W2ReS3Se3 (space group Cm) | r2SCAN+D3(BJ) | calculated bandgap 0.0 eV